HISS run on Hf_In defect near the interface between amorphous HfO2 and the amorphous In3GaZn2O8 beneath it, 2.4 Å into the amorphous In3GaZn2O8 from interface 1, at a site bonded to 6 O (remark: one site in one model; shallow levels aren't counted) finished: stable charge across the gap of amorphous In3GaZn2O8 = 1 e